Computed values

crystal	space group	system	functional	strain energy [meV per atom]	τ [GPa]
TiVMn2B2	Fmm2	+4.5% shear strain between [010] and [100]	SevenNet-l3i5 (machine-learned potential)	10.95	7.748
SiO2	Pna21	+2.25% shear strain between [100] and [010]	DFT (PBE)	0.696	0.637